DFT results

formula & symmetry & case & theory & result \\
\hline
tetragonal arsenic anhydride & - & point defect Cl_O, Wyckoff position 8b at (0.16, 0.26, 0.77) & r2SCAN with HSE06 band edges & number of singly occupied orbitals in the +1 charge state 0.00; number of singly occupied orbitals in the 0 charge state 1; number of singly occupied orbitals in the -1 charge state 0.00 \\
CdC4N2H4Cl2 & C2/m & N vacancy & r2SCAN+rVV10 with HSE06 band edges & number of singly occupied orbitals in the 0 charge state 1; number of singly occupied orbitals in the -1 charge state 0.00 \\